Formula & Symmetry & System & Functional & Remark & DOS within ~0.2 eV of EF [states/eV per atom] \\
\hline
orthorhombic PtSi & Pnma & (010) surface, 7.2 Å film & RPBE & doubtful & 0.360 \\
tetragonal Nb4N3(100) & - & 8.7 Å thick film & PBEsol & - & 0.578 \\